Computed values

[DFT (r2SCAN)] Al8Cr5 (R3m, no. 160): plasma frequency = 1.46 eV, rms Fermi velocity = 2.17 ×10⁵ m/s, resistivity times mean free path = 57.3 ×10⁻¹⁶ Ω m², lowest plasma frequency = 1.44 eV, highest plasma frequency = 1.47 eV, resistivity times mean free path along best axis = 55.8 ×10⁻¹⁶ Ω m²
[DFT (r2SCAN)] La4Pd2In5 (P2/m): plasma frequency = 3.17 eV, rms Fermi velocity = 4.04 ×10⁵ m/s, resistivity times mean free path = 21.3 ×10⁻¹⁶ Ω m², lowest plasma frequency = 2.61 eV, highest plasma frequency = 3.90 eV, resistivity times mean free path along best axis = 15.7 ×10⁻¹⁶ Ω m²